Calculated properties

the calcium iridium phosphide CaIrP in P-6m2 was studied in WC, where its formation energy per atom equals -0.91 eV/atom.

Within DFT (LDA), the Hf-Co-Rh-Zn compound Hf8CoRhZn2 in I4/mmm (remark: doubtful: it includes the strain energy of another functional's geometry) is found to have a formation energy per atom of -0.29 eV/atom.

Within r2SCAN+D3(BJ), Y2SeO5 in Aem2 is found to have a formation energy per atom of -2.82 eV/atom.

Within DFT-PBEsol, ZnHgSeTe in Cm is found to have a formation energy per atom of -0.30 eV/atom.

Within mBEEF, YPt2In in Fm-3m is found to have a formation energy per atom of -0.97 eV/atom.

the Zr-Pd-Au compound ZrPd2Au in I4/mmm was studied in OFR2, where its formation energy per atom equals -0.74 eV/atom.

CsLuInF7 in Amm2 was studied in DFT (LDA) (remark: doubtful: it includes the strain energy of another functional's geometry), where its formation energy per atom equals -3.42 eV/atom.

SrAgSCl in P4/nmm was studied in DFT (r2SCAN), where its formation energy per atom equals -1.61 eV/atom.